DFT results

r2SCAN+U run on Mg2CrRuO6 (R3) finished: D_calc = 4.91 g/cm³, decomposition energy (negative if stable) = 26 meV atom⁻¹
DFT-HSE06 run on CuRbO (Cmcm) finished: net magnetization = 0.00 μB/atom
r2SCAN, initial state alone run on Sn4InNbTh3 (Cmcm), element: Nb finished: average Nb 3d5/2 binding energy in the initial-state approximation = 203.44 eV, maximum Nb 3d5/2 BE difference between sites (initial-state estimate) = 0.00 eV
DFT-PBE run on CoBeB (Cmcm) finished: enthalpy of formation = -0.28 eV/atom
r2SCAN+U run on NiKO2 (Pmmn) finished: D_calc = 3.85 g/cm³, decomposition energy (negative if stable) = 93 meV atom⁻¹
DFT-HSE06 run on BeMgH4 (I-4) finished: net magnetization = 0.00 μB/atom
r2SCAN+U run on Cr2O3F (Pc) finished: D_calc = 4.75 g/cm³, decomposition energy (negative if stable) = 26 meV atom⁻¹, total DOS at the Fermi energy = 0.22 per eV per atom
DFT-HSE06 run on HfKCsF6 (P3m1) finished: V/N = 19.0 Å^3/atom
DFT-r2SCAN run on SnCs2F6 (P-3m1) finished: net magnetization = 0.00 μB/atom
DFT-r2SCAN run on NbScGe (P-62m) finished: net magnetization = 0.00 μB/atom
DFT-r2SCAN run on NiYB4 (Cmmm) finished: net magnetization = 0.00 μB/atom
G0W0 with the Bethe-Salpeter equation (from r2SCAN) run on KSiBO4 (Cm) finished: theoretical optical band gap (G0W0-BSE) = 7.56 eV, lowest direct exciton energy (G0W0+BSE) = 7.63 eV, theoretical exciton binding energy included in the optical gap = 0.94 eV